Simulation summary

We ran r²SCAN on an O atom (bonded to 3 Ga; 2.73 Å from the defect) at an O vacancy with one H 4.1 Å away (charge +1; as H on metal; the missing O was bonded to 3 Ga; the metals nearest to the vacant site are Ga at 2.2 Å, Ga at 2.6 Å, Ga at 2.9 Å, Ga at 3.1 Å and Ga at 3.1 Å) in amorphous In-Ga-O with In:Ga = 1:5 (remark: not checked against measurements; a learned potential made the glass; without the cell's charged background, about 0.2 eV higher per unit of positive charge; with the core hole its sign may differ) and found that its O 1s binding energy shift without final-state effects, relative to the O average in the defect-free film is 0.69 eV and its O 1s BE shift (initial state only, same atom, defective minus pristine) is 0.10 eV.
When an O atom (bonded to 1 In, 1 Ga and 1 Zn; 3.42 Å from the defect) at interstitial H (charge -1; as a hydroxyl; nearest metals Zn at 2.4 Å, Zn at 2.4 Å, Zn at 2.4 Å, Ga at 2.6 Å and In at 2.7 Å) in amorphous phase of In-Ga-Zn-O with 5:1:6 cation stoichiometry is calculated with r²SCAN (remark: not checked against measurements; a learned potential made the glass; it may ionize in a larger cell; metals trap two of the electrons, and in HSE06 such forms are almost never as stable as charge +1; includes a lasting rearrangement of the glass; without the cell's charged background, about 0.2 eV higher per unit of positive charge; with the core hole its sign may differ), the O 1s binding energy shift without final-state effects, relative to the O average in the defect-free film is 0.13 eV and the O 1s BE shift (initial state only, same atom, defective minus pristine) is -0.13 eV.
When an O atom (bonded to 3 Ga; 2.79 Å from the defect) at an O vacancy holding one H (charge +1; as H on metal; the missing O was bonded to 3 Ga; nearest metals Ga at 1.9 Å, Ga at 1.9 Å, Ga at 2.2 Å, Ga at 3.2 Å and Ga at 3.4 Å) in am-Ga$_{2}$O$_{3}$ is calculated with r²SCAN (remark: not checked against measurements; a learned potential made the glass; without the cell's charged background, about 0.2 eV higher per unit of positive charge; with the core hole its sign may differ), the O 1s binding energy shift without final-state effects, relative to the O average in the defect-free film is 0.16 eV and the O 1s BE shift (initial state only, same atom, defective minus pristine) is -0.01 eV.
When an O atom (neighbours Ga at 1.89 Å (which has 4 O), Ga at 1.93 Å (4 O), Ga at 1.95 Å (4 O); 2.32 Å from the defect) at an O vacancy with one H 2.5 Å away (charge +1; as H on metal; the missing O was bonded to 3 Ga; the metals nearest to the vacant site are Ga at 1.8 Å, Ga at 2.2 Å, Ga at 2.3 Å, Zn at 2.8 Å and Ga at 3.1 Å) in amorphous phase of In-Ga-Zn-O with 1:4:1 cation stoichiometry is calculated with r²SCAN (remark: not checked against measurements; a learned potential made the glass; without the cell's charged background, about 0.2 eV higher per unit of positive charge; with the core hole its sign may differ), the O 1s binding energy shift without final-state effects, relative to the O average in the defect-free film is 0.73 eV and the O 1s BE shift (initial state only, same atom, defective minus pristine) is 0.91 eV.